formula & symmetry & functional & remark & mixing enthalpy with respect to Fm-3m HfN and Fm-3m HfC [meV atom⁻¹] \\
\hline
Hf4CN3 & Pm-3m, No. 221 & DFT (r2SCAN) & doubtful: it includes the strain energy of another functional's geometry & -52.20 \\
Hf2CN & P4/mmm & DFT (r2SCAN) & doubtful: it includes the strain energy of another functional's geometry & -76.18 \\
Hf4C3N & Pm-3m, No. 221 & WC & doubtful: it includes the strain energy of another functional's geometry & -55.35 \\